a freestanding ZrO2 membrane with (101) faces and 8 cation layers, derived from the tetragonal P42/nmc polymorph (each surface loses 4 O per 45 Å² cell and gains 2 F per O lost, hkl referred to a 3.6 × 3.6 × 5.2 Å cell) was studied in LDA on r²SCAN+rVV10 geometries (remark: not checked against measurements), where its parent-crystal ΔE vs. bulk monoclinic (P21/c) equals 54.7 meV per cation.